Simulation summary

Q: What does PBEsol give for inverse Heusler CoFe2Ge?
A: The cell volume per atom is 11.2 Å^3/atom.

Task: estimate the r2SCAN result for RuRh2 [Immm].
Answer: cell volume per atom 13.7 Å^3/atom